Fe3Ge in Pm-3m
functional: DFT (r2SCAN)
calculated energy band gap: 0.00 eV

Rb2BaSn2Se4 in C2/m
functional: SOGGA11-X
calculated energy band gap: 2.47 eV